Simulation summary

crystal & space group & system & method & remark & result \\
\hline
C6H3CsN2O6 & P-1 & electrons & r2SCAN+SOC & - & Seebeck coefficient (1e+18 cm⁻³ doping, 600 K) -718 μV K⁻¹; Seebeck coefficient (1e+19 cm⁻³ doping, 600 K) -519 μV K⁻¹; Seebeck coefficient (1e+20 cm⁻³ doping, 600 K) -320 μV K⁻¹; Seebeck coefficient (1e+21 cm⁻³ doping, 600 K) -113 μV K⁻¹ \\
ZnCdS$_2$ & Pna2$_1$, No. 33 & valence-band holes & HSE06+SOC & - & Seebeck coefficient (1e+18 cm⁻³ doping, 600 K) 667 μV K⁻¹; Seebeck coefficient (1e+19 cm⁻³ doping, 600 K) 470 μV K⁻¹; Seebeck coefficient (1e+20 cm⁻³ doping, 600 K) 278 μV K⁻¹; Seebeck coefficient (1e+21 cm⁻³ doping, 600 K) 117 μV K⁻¹ \\
Sm$_{3}$AlC & Pm$\bar{3}$m & n-type carriers & r2SCAN+SOC & The undoped crystal's own electrons and holes change the coefficient by 10 μV/K or more up to 10²¹ per cm³ at 300 K, up to 10²¹ at 600 K and up to 10²¹ at 900 K, and the second set's often at heavier doping and lower temperature too. Those values, of which some even have their sign reversed, hang on the overlap, and on giving electrons and holes the same relaxation time. r2SCAN can close a real gap & Seebeck coefficient (1e+18 cm⁻³ doping, 600 K) 16 μV K⁻¹; Seebeck coefficient (1e+19 cm⁻³ doping, 600 K) 15 μV K⁻¹; Seebeck coefficient (1e+20 cm⁻³ doping, 600 K) 5 μV K⁻¹; Seebeck coefficient (1e+21 cm⁻³ doping, 600 K) -63 μV K⁻¹ \\
BeCdSe$_2$ & Cm, No. 8 & conduction electrons & r2SCAN+SOC & - & Seebeck coefficient (1e+18 cm⁻³ doping, 600 K) -368 μV K⁻¹; Seebeck coefficient (1e+19 cm⁻³ doping, 600 K) -183 μV K⁻¹; Seebeck coefficient (1e+20 cm⁻³ doping, 600 K) -59 μV K⁻¹ \\
ZnC2O4N4H6 & Pc & holes & r2SCAN+SOC & - & Seebeck coefficient (1e+18 cm⁻³ doping, 600 K) 786 μV K⁻¹; Seebeck coefficient (1e+19 cm⁻³ doping, 600 K) 588 μV K⁻¹; Seebeck coefficient (1e+20 cm⁻³ doping, 600 K) 390 μV K⁻¹; Seebeck coefficient (1e+21 cm⁻³ doping, 600 K) 197 μV K⁻¹ \\
Ga$_4$As$_3$P & P-43m, No. 215 & valence-band holes & HSE06+SOC & - & Seebeck coefficient (1e+18 cm⁻³ doping, 600 K) 554 μV K⁻¹; Seebeck coefficient (1e+19 cm⁻³ doping, 600 K) 358 μV K⁻¹; Seebeck coefficient (1e+20 cm⁻³ doping, 600 K) 184 μV K⁻¹; Seebeck coefficient (1e+21 cm⁻³ doping, 600 K) 74 μV K⁻¹ \\
BiSbTe$_3$ & P2/m, No. 10 & conduction electrons & r2SCAN+SOC & The undoped crystal's own electrons and holes change the coefficient by 10 μV/K or more up to 10¹⁹ per cm³ at 300 K, up to 10¹⁹ at 600 K and up to 10²⁰ at 900 K, and the second set's often at heavier doping and lower temperature too. Those values, of which some even have their sign reversed, hang on the gap, and on giving electrons and holes the same relaxation time. r2SCAN usually makes a gap too narrow. HSE06 gives these bands a gap of 0.12 eV & Seebeck coefficient (1e+18 cm⁻³ doping, 600 K) 38 μV K⁻¹; Seebeck coefficient (1e+19 cm⁻³ doping, 600 K) -26 μV K⁻¹; Seebeck coefficient (1e+20 cm⁻³ doping, 600 K) -95 μV K⁻¹ \\
AuAgO$_2$ & P2$_1$/c, No. 14 & valence-band holes & HSE06+SOC & - & Seebeck coefficient (1e+18 cm⁻³ doping, 600 K) 680 μV K⁻¹; Seebeck coefficient (1e+19 cm⁻³ doping, 600 K) 483 μV K⁻¹; Seebeck coefficient (1e+20 cm⁻³ doping, 600 K) 295 μV K⁻¹; Seebeck coefficient (1e+21 cm⁻³ doping, 600 K) 154 μV K⁻¹ \\
RbLu(SO4)2 & P2/c & holes & HSE06+SOC & The holes are so heavy that they may hop rather than move in bands, which the calculation assumes & Seebeck coefficient (1e+18 cm⁻³ doping, 600 K) 851 μV K⁻¹; Seebeck coefficient (1e+19 cm⁻³ doping, 600 K) 653 μV K⁻¹; Seebeck coefficient (1e+20 cm⁻³ doping, 600 K) 454 μV K⁻¹; Seebeck coefficient (1e+21 cm⁻³ doping, 600 K) 257 μV K⁻¹ \\
antifluorite Rb2Se & Fm-3m & electrons & r2SCAN+SOC & - & Seebeck coefficient (1e+18 cm⁻³ doping, 600 K) -443 μV K⁻¹; Seebeck coefficient (1e+19 cm⁻³ doping, 600 K) -249 μV K⁻¹; Seebeck coefficient (1e+20 cm⁻³ doping, 600 K) -91 μV K⁻¹ \\
SrYCuTeS2 & Cmcm & electrons & HSE06+SOC & - & Seebeck coefficient (1e+18 cm⁻³ doping, 600 K) -553 μV K⁻¹; Seebeck coefficient (1e+19 cm⁻³ doping, 600 K) -356 μV K⁻¹; Seebeck coefficient (1e+20 cm⁻³ doping, 600 K) -170 μV K⁻¹; Seebeck coefficient (1e+21 cm⁻³ doping, 600 K) -47 μV K⁻¹ \\
ZrSrGeO$_5$ & C2/c, No. 15 & valence-band holes & r2SCAN+SOC & - & Seebeck coefficient (1e+18 cm⁻³ doping, 600 K) 741 μV K⁻¹; Seebeck coefficient (1e+19 cm⁻³ doping, 600 K) 542 μV K⁻¹; Seebeck coefficient (1e+20 cm⁻³ doping, 600 K) 343 μV K⁻¹; Seebeck coefficient (1e+21 cm⁻³ doping, 600 K) 140 μV K⁻¹ \\